At the HSE06 level, Pt on Si's site in 4H-SiC in P63mc (4H polytype, charge 0, spin 1, on the hexagonal site of Si, about Cs symmetry, nucleus: C with 4 Si at 1.88 to 1.89 Å, 4.76 Å from the atom with the most spin, mean of 4 alike) (remark: the ground state is unsure) shows a principal ¹³C hyperfine coupling constant of smallest magnitude of 5.85 MHz, a principal ¹³C hyperfine coupling constant of intermediate magnitude of 5.89 MHz, a largest-magnitude principal value of the ¹³C hyperfine tensor of 9.20 MHz and a part of the ¹³C hyperfine constant a_iso due to core-electron spin polarization of -0.98 MHz.